Calculated properties

We ran PBEsol (partly with r2SCAN force constants) + T-matrix on W at the Al position in alpha-Al2O3 [No. 167] (neutral, 3 unpaired electrons) (remark: not checked against measurements; leaves out scattering by the defect's spin or reorientation) and found that its lowest phonon scattering resonance frequency (sharp or broad) from phase-shift analysis is 3.8 THz.

When the HF2⁻-induced splitting of the Si–N bond of the water-solvated silicon nitride cluster SiF3-N(SiH3)2 (6 further explicit waters, etchant at 1 mol/L, an alternative to the lowest path found, associative path) is calculated with PBE0-D3(BJ)/SMD//B3LYP-D4 (remark: this method missed its lab check; rough, as a constrained structure stands in for a saddle; ωB97M-V's Si-N barriers are far below those from measured etch rates), the Gibbs free energy barrier at 25 °C (largest rise from the reactants or any preceding minimum) is 40.5 kJ mol⁻¹.

When La at the Hf position complexed with Al at the Hf position in monoclinic HfO2 (charge -2, atom: Al with 6 O at 1.83 to 2.15 Å, part of the defect) is calculated with r2SCAN ΔSCF (remark: such values missed their lab check, which had only other elements), the ΔEB(Al 2p) relative to Al_Hf (q = -1) is -0.47 eV, the initial-state component of the Al 2p XPS chemical shift, referenced to aluminum substituting for hafnium in the -1 charge state is -0.48 eV and the final-state component of the Al 2p CLS (vs. Al_Hf with q = -1) is 0.01 eV.

We ran RPBE//r2SCAN+rVV10 on the reaction H2O → OH* + H* (dissociative adsorption) on bare Pt(111) (1.07 nm² cell) (remark: not checked against measurements; its electronic state is in doubt) and found that its ΔE_ads before reaction (negative if bound) is 0.05 eV, its ΔE_rxn from the separated reactants to the product is 0.83 eV and its reaction energy at the most stable site found, from separated reactants to product is 0.94 eV.

When the aqueous cleavage of the Si-Cl bond of Si(SiH3)3-Cl (a cluster model of silicon after a halogen's etch) by acid hydrolysis with H3O⁺ (1 further explicit water, etchant at 1 mol/L, direct path with no adduct) is calculated with LC-ωPBE-D3(BJ)/SMD//B3LYP-D4 (remark: this method missed its lab check; no saddle was found, so a constrained structure stands in for it; with so few waters the separated reactants lie too high, so the etchant seems too reactive), the ΔG‡ relative to separated reactants (Si-O forming, Si-Cl breaking, 25 °C) is 119.0 kJ mol⁻¹.

When an ordered alloy with V substituting for 1 of 16 Mo atoms in Mo [No. 229] (neutral Mo15V cell of symmetry Pm-3m, in tension along [100], other stresses relaxed) is calculated with PBEsol, the true stress at 12.5% tensile strain is 29.9 GPa, the true stress at 13.8% tensile strain is 29.4 GPa and the true stress at 15% tensile strain is 28.7 GPa.

When an O atom (bonded to 2 Ga and 1 Zn at 1.83 to 1.96 Å) in amorphous In-Ga-Zn oxide (In:Ga:Zn = 1:2:1) (defect-free, quenched sample 8) is calculated with HSE06 on r2SCAN geometries (remark: such values missed their lab check; a learned potential made the glass), the oxygen-17 quadrupolar coupling C_Q is 5.19 MHz.

When the gas-phase oxidative addition of SiH2Cl2 to Ir(CH2CHCH2)(CO)3 to form IrH(CH2CHCH2)(SiHCl2)(CO)3 is calculated with PBE0-D3(BJ)//ωB97X-D3(BJ) (remark: the same calculation in ωB97M-V missed its lab check on transition metals' reaction enthalpies), the heat of reaction ΔH at 298 K is -58.1 kJ mol⁻¹.

When Y at the Zr position complexed with Ti at the Hf position in HfZrO4 [No. 7] (polar orthorhombic phase, Hf and Zr in alternate (001) planes, charge 0, spin 1/2, about C1 symmetry, nucleus: O with 1 Ti at 1.93 Å, 1 Zr at 2.29 Å and 1 Hf at 2.46 Å, 2.23 Å from the atom with the most spin) is calculated with r2SCAN on HSE06 geometries (remark: a lower, rearranged state exists), the ¹⁷O quadrupolar coupling constant CQ is -6.70 MHz and the integrated spin magnetization in the atom's Voronoi volume is 0.469 electrons.

When 2H-WSe2 (P63/mmc) with O on 2.08% of the Se sites (6.7×10²⁰ cm⁻³) (bulk layered crystal, periodic array of neutral dopants, at the undoped r2SCAN+rVV10 lattice, no spin-orbit coupling) is calculated with r2SCAN on r2SCAN+rVV10 geometries (remark: the same calculation in HSE06 missed its lab check), the computed Eg(doped) − Eg(undoped), taken between host-like band edges is 0.000 eV.

When the reaction Hf* + 4 F* + 2 N2H4(g) → Hf vacancy + HfF4(N2H4)2(g) at a top Hf atom (originally bonded to 6 F) on (100)-oriented HfF4 surface (1.52 nm² cell) is calculated with HSE06-D3(BJ)//r2SCAN+rVV10 (remark: not checked against measurements), the total reaction energy per atom removed is 1.07 eV.

We ran r2SCAN on an As dangling bond (backed by one Al, one Ga and one In) near the interface of Al2O3 on As-terminated In0.5Ga0.5As(001) (1.0 Å into the In0.5Ga0.5As from interface 2, the lower As-terminated (001) face of In0.5Ga0.5As against Al2O3, total charge 0, reaction: As-H + HCl → As-Cl + H2) (remark: one path at one site in one model; an end point may not be fully relaxed; more than one step, with one saddle converged; the path dips below its end; not checked against measurements) and found that its energy of the transition state relative to the final state is 0.78 eV.